scheelite-type hafnium(IV) silicate (space group I41/a)
functional: PBEsol
lowest zone-centre optic mode frequency (negative when imaginary): 148.6 1/cm
mean clamped-ion dielectric constant: 4.368
orientationally averaged refractive index in the long-wavelength limit: 2.090
birefringence Δn (ne − no): -0.015
experiment: HfSiO4 (phase not stated): electronic permittivity 3.8